First-principles data

According to PET-OMAD-S (machine-learned potential), a gallium atom occupying a tin lattice site (site 3 of 3) in MgLa2Pt3Sn4 [C222, No. 21] (on 1 of 12 sublattice sites) has a substitution energy E_sub of -0.01 eV. At the vdW-DF2 level, an arsenic atom occupying a tin lattice site in NiAs-type PtSn (on 1 of 24 sublattice sites) shows a substitution energy E_sub of 0.72 eV. According to r2SCAN, Sb substituting for N in beta-TaNO [P21/c] (1 in 16) (remark: doubtful: the cell isn't fully relaxed) has a substitution energy E_sub of 9.73 eV. At the r²SCAN+rVV10 level, a titanium atom occupying a scandium lattice site in K3ScCl6 [R-3, No. 148] (on 1 of 4 sublattice sites) shows a substitution energy E_sub of 2.24 eV. At the HSE06 level, a lead atom occupying a bismuth lattice site in ZnBi2O4 [C2/m, No. 12] (on 1 of 8 sublattice sites) (remark: doubtful: it includes the strain energy of another functional's geometry) shows a substitution energy E_sub of 1.79 eV. At the vdW-DF3-opt2 level, a gold atom occupying a palladium lattice site in VPdNi4 [F-43m, No. 216] (on 1 of 4 sublattice sites) shows a substitution energy E_sub of 0.26 eV. At the BLYP level, Nb substituting for Ge (6-fold site) in titanite-type CaGe2O5 [C2/c] (1 in 8) (remark: doubtful: it includes the strain energy of another functional's geometry) shows a substitution energy E_sub of -2.91 eV. According to PET-OMat-S (machine-learned potential), a copper atom occupying a gold lattice site in gold difluoride [Cmce, No. 64] (on 1 of 8 sublattice sites) (remark: doubtful: it includes the strain energy of another functional's geometry) has a substitution energy E_sub of -1.68 eV. According to OFR2, an iron atom occupying a cobalt lattice site in Ta9Co2S6 [P-62m, No. 189] (on 1 of 4 sublattice sites) (remark: doubtful: it includes the strain energy of another functional's geometry) has a substitution energy E_sub of 0.24 eV. At the PET-OMat-S+D3(BJ) (machine-learned potential) level, an antimony atom occupying a selenium lattice site in P2Se [P21/m, No. 11] (on 1 of 8 sublattice sites) shows a substitution energy E_sub of 0.70 eV. According to PBEsol, a lutetium atom occupying a strontium lattice site in Sr2AuBiO6 [C2/m, No. 12] (on 1 of 10 sublattice sites) has a substitution energy E_sub of -1.23 eV. At the HSE06 level, a tin atom occupying a bismuth lattice site in Y4Bi3 [I-43d, No. 220] (on 1 of 12 sublattice sites) shows a substitution energy E_sub of 0.04 eV. At the SCAN+rVV10 level, Be substituting for In in delafossite CuInO2 [R-3m] (1 in 7) (remark: doubtful: it includes the strain energy of another functional's geometry) shows a substitution energy E_sub of -0.16 eV. At the PBEsol level, a hafnium atom occupying an yttrium lattice site in beta-yttrium disilicate (on 1 of 6 sublattice sites) shows a substitution energy E_sub of 2.69 eV. At the r²SCAN+D3(BJ) level, an antimony atom occupying a magnesium lattice site (next to 3 Se and 1 Te) in Mg2Cd4Se3Te3 [Cm, No. 8] (on 1 of 6 sublattice sites) (remark: doubtful: it includes the strain energy of another functional's geometry) shows a substitution energy E_sub of 3.78 eV. At the SevenNet-0 (machine-learned potential) level, a scandium atom occupying a titanium lattice site in TiAu2 [I4/mmm, No. 139] (on 1 of 9 sublattice sites) shows a substitution energy E_sub of -1.11 eV. According to r2SCAN, a selenium atom occupying a chlorine lattice site (next to 6 Cs) in Cs3Ag2Cl3Br2 [Fmmm, No. 69] (on 1 of 9 sublattice sites) has a substitution energy E_sub of 3.11 eV. At the WC level, Sn substituting for Bi (site 1 of 2) in BiO2 [Pnna] (1 in 16) (remark: doubtful: it includes the strain energy of another functional's geometry) shows a substitution energy E_sub of -0.34 eV. According to HSE06, a copper atom occupying a palladium lattice site (12-fold site) in YPd5Si [P4/mmm, No. 123] (on 1 of 20 sublattice sites) has a substitution energy E_sub of 1.36 eV. According to mBEEF, a silver atom occupying a copper lattice site in HfCu4Al [F-43m, No. 216] (on 1 of 16 sublattice sites) (remark: doubtful: it includes the strain energy of another functional's geometry) has a substitution energy E_sub of 0.81 eV. At the HSE06 level, a ruthenium atom occupying a rhodium lattice site in Y2Ir3Rh [R-3m, No. 166] (on 1 of 4 sublattice sites) (remark: doubtful: it includes the strain energy of another functional's geometry) shows a substitution energy E_sub of 0.79 eV. According to r²SCAN+rVV10, a nitrogen atom occupying an oxygen lattice site (next to 2 Ta) in Ba2TaRuO6 [P4/mmm, No. 123] (on 1 of 24 sublattice sites) has a substitution energy E_sub of 3.63 eV. At the HSE06 level, an antimony atom occupying a magnesium lattice site in MgV2O4 [Imma, No. 74] (on 1 of 4 sublattice sites) (remark: doubtful: it includes the strain energy of another functional's geometry) shows a substitution energy E_sub of 6.87 eV. At the r²SCAN+rVV10 level, a bismuth atom occupying a germanium lattice site in germanium difluoride [P212121, No. 19] (on 1 of 8 sublattice sites) shows a substitution energy E_sub of 0.81 eV. According to r²SCAN+D3(BJ)-ATM, a sulfur atom occupying a carbon lattice site in Ta2CN [P-6m2, No. 187] (on 1 of 8 sublattice sites) has a substitution energy E_sub of -1.19 eV. At the vdW-DF3-opt2 level, an antimony atom occupying a tellurium lattice site (site 2 of 5) in WMo3Se3Te5 [P1, No. 1] (on 1 of 10 sublattice sites) shows a substitution energy E_sub of 0.97 eV. According to PBEsol, a nickel atom occupying a boron lattice site in Ca3BPO3 [P63/mmc, No. 194] (on 1 of 6 sublattice sites) (remark: doubtful) has a substitution energy E_sub of 6.85 eV. According to PBEsol, Te substituting for P in TiPt5P [P4/mmm] (1 in 4) has a substitution energy E_sub of 2.75 eV. At the r²SCAN+rVV10 level, a silver atom occupying a palladium lattice site (next to 12 Cu) in Pd3Cu7 [P-1, No. 2] (on 1 of 9 sublattice sites) (remark: doubtful: it includes the strain energy of another functional's geometry) shows a substitution energy E_sub of 0.66 eV. According to PBEsol, Ag substituting for Mg (12-fold site) in Mg2Rh [P-62m] (1 in 18) has a substitution energy E_sub of 0.56 eV. At the r2SCAN level, a phosphorus atom occupying an oxygen lattice site (site 2 of 3) in KInGe2O6 [C2/c, No. 15] (on 1 of 24 sublattice sites) shows a substitution energy E_sub of 5.52 eV. According to HSE06, a tungsten atom occupying a zirconium lattice site (site 2 of 2) in LaZr4Se8 [R-3m, No. 166] (on 1 of 16 sublattice sites) (remark: doubtful: it includes the strain energy of another functional's geometry) has a substitution energy E_sub of 4.12 eV.